Simulation summary

Ni$_{2}$YSrP$_{2}$ (#194) was studied in r2SCAN meta-GGA, where its intraband plasma frequency equals 3.67 eV, its RMS Fermi velocity equals 5.70 ×10⁵ m/s, its ρλ equals 21.9 ×10⁻¹⁶ Ω m², its minimum unscreened plasma frequency equals 0.64 eV, its ω$_{p}$,max equals 4.48 eV and its product of resistivity and electron mean free path along the most favourable axis equals 14.9 ×10⁻¹⁶ Ω m².
Pt2Ag3Au3 (Immm) was studied in r2SCAN meta-GGA, where its intraband plasma frequency equals 6.32 eV, its RMS Fermi velocity equals 8.36 ×10⁵ m/s, its ρλ equals 11.0 ×10⁻¹⁶ Ω m², its minimum unscreened plasma frequency equals 6.09 eV, its ω$_{p}$,max equals 6.57 eV and its product of resistivity and electron mean free path along the most favourable axis equals 9.90 ×10⁻¹⁶ Ω m².
AlInAg$_{2}$Pd$_{2}$Hf$_{2}$ (#115) was studied in r2SCAN meta-GGA, where its intraband plasma frequency equals 4.06 eV, its RMS Fermi velocity equals 5.71 ×10⁵ m/s, its ρλ equals 17.7 ×10⁻¹⁶ Ω m², its minimum unscreened plasma frequency equals 3.76 eV, its ω$_{p}$,max equals 4.20 eV and its product of resistivity and electron mean free path along the most favourable axis equals 16.6 ×10⁻¹⁶ Ω m².
Within r2SCAN meta-GGA, ZnLaCaSi$_{3}$ (#69) is found to have an intraband plasma frequency of 2.67 eV, an RMS Fermi velocity of 4.20 ×10⁵ m/s, a ρλ of 31.5 ×10⁻¹⁶ Ω m², a minimum unscreened plasma frequency of 2.48 eV, an ω$_{p}$,max of 2.88 eV and a product of resistivity and electron mean free path along the most favourable axis of 28.7 ×10⁻¹⁶ Ω m².
Within r2SCAN meta-GGA, Sr3Rh3Sn (Cmcm) is found to have an intraband plasma frequency of 2.55 eV, an RMS Fermi velocity of 3.38 ×10⁵ m/s, a ρλ of 28.3 ×10⁻¹⁶ Ω m², a minimum unscreened plasma frequency of 1.63 eV, an ω$_{p}$,max of 3.66 eV and a product of resistivity and electron mean free path along the most favourable axis of 15.6 ×10⁻¹⁶ Ω m².
InSrSi (#12) was studied in r2SCAN meta-GGA, where its intraband plasma frequency equals 4.10 eV, its RMS Fermi velocity equals 7.23 ×10⁵ m/s, its ρλ equals 22.0 ×10⁻¹⁶ Ω m², its minimum unscreened plasma frequency equals 3.09 eV, its ω$_{p}$,max equals 5.46 eV and its product of resistivity and electron mean free path along the most favourable axis equals 13.0 ×10⁻¹⁶ Ω m².
Within r2SCAN meta-GGA, InPd$_{3}$Sr$_{2}$ (#166) is found to have an intraband plasma frequency of 3.89 eV, an RMS Fermi velocity of 5.48 ×10⁵ m/s, a ρλ of 18.8 ×10⁻¹⁶ Ω m², a minimum unscreened plasma frequency of 3.75 eV, an ω$_{p}$,max of 4.17 eV and a product of resistivity and electron mean free path along the most favourable axis of 15.6 ×10⁻¹⁶ Ω m².
VPd14Pt (P4/mmm) was studied in r2SCAN meta-GGA, where its intraband plasma frequency equals 4.51 eV, its RMS Fermi velocity equals 3.15 ×10⁵ m/s, its ρλ equals 9.65 ×10⁻¹⁶ Ω m², its minimum unscreened plasma frequency equals 4.03 eV, its ω$_{p}$,max equals 4.72 eV and its product of resistivity and electron mean free path along the most favourable axis equals 8.81 ×10⁻¹⁶ Ω m².